HSE06 predicts that Ca(Cu) (site 1 of 2) in famatinite-type Cu3AsSe4 (1/12 substitution) has a density of states within about 0.4 eV of the Fermi level of 0.142 states/eV per atom. r²SCAN predicts that CrFe4Rh (No. 216) has a density of states within about 0.4 eV of the Fermi level of 0.935 states/eV per atom, a spin polarisation near the Fermi level of 40.77 % and a largest spin moment on one atom of 3.208 μB.